Computed values

Nb₅S₄ (space group I4/m, tetragonal) by r2SCAN -> formation enthalpy -1.02 eV per atom
CaYGaSe₄ (space group Pnma, orthorhombic) by r²SCAN+rVV10 -> formation enthalpy -1.70 eV per atom
Cu₄NiMn₇O₁₆ (space group C222₁, orthorhombic) by r²SCAN+U -> formation enthalpy -1.60 eV per atom
MnFe₃CoAs₄ (space group Cm, monoclinic) by r2SCAN -> formation enthalpy -0.12 eV per atom
Cs₃K(TeO₃)₂ (space group P321, trigonal) by r²SCANh -> formation enthalpy -1.59 eV per atom
Na₂Ca₂Y₃Bi₄Se₂ (space group R-3m, rhombohedral), non-spin-polarized by r²SCAN+rVV10 -> formation enthalpy -1.24 eV per atom
Ho₂ZrRe₂Si₃ (space group Cmcm, orthorhombic) by r2SCAN -> formation enthalpy -0.69 eV per atom
W₁₀Ge₁₀Si₉ (space group I4/mmm, tetragonal) by r2SCAN -> formation enthalpy -0.06 eV per atom
CaLaMgGaO₅ (space group P2₁2₁2₁, orthorhombic) by HSE06 -> formation enthalpy -2.80 eV per atom
BaMgTaN₃ (space group Cmcm, orthorhombic) by r2SCAN -> formation enthalpy -1.28 eV per atom
Tl2Hf5TaSb3S18 (space group P321) by r2SCAN -> formation enthalpy -1.19 eV per atom
Ti4N5 (space group I4/m) by PBEsol -> formation enthalpy -1.65 eV per atom
Pa₃Si (space group I4/mmm, tetragonal) by r2SCAN -> formation enthalpy -0.28 eV per atom
LiC₄ (space group R-3m, rhombohedral) by r²SCAN+rVV10 -> formation enthalpy 0.08 eV per atom
Cs2VSe3 (space group C2/m) by r²SCAN+rVV10 -> formation enthalpy -1.28 eV per atom
CuMg₃AlTe₅ (space group P3m1, trigonal) by r²SCAN+rVV10 -> formation enthalpy -0.70 eV per atom
Cu2CdSiO4 (space group I-42m) by r2SCAN -> formation enthalpy -1.50 eV per atom
NiRh3O8 (space group Immm) by r2SCAN -> formation enthalpy -0.91 eV per atom
WC-type HfS (space group P-6m2, hexagonal) by r²SCAN+rVV10 -> formation enthalpy -1.74 eV per atom
Ca3CdO4 (space group C2/m) by r2SCAN -> formation enthalpy -2.74 eV per atom
KNaHgTe (space group F-43m, cubic) by r²SCAN+rVV10 -> formation enthalpy -0.81 eV per atom
CaPbBi₂Mn₄Al₂O₁₆ (space group P1, triclinic) by r²SCAN+U+rVV10 -> formation enthalpy -2.16 eV per atom
RbHf₄N₅ (space group P6₃mc, hexagonal) by r2SCAN -> formation enthalpy -1.69 eV per atom
Ba2Al2SnGeN6 (space group P21) by HSE06 -> formation enthalpy -0.73 eV per atom